Simulation summary

Within r2SCAN, LuRh2Sn (I4/mmm) is found to have a formation energy of -0.9 eV per atom. Within r2SCAN, cubic cesium potassium antimonide is found to have a formation energy of -0.6 eV per atom.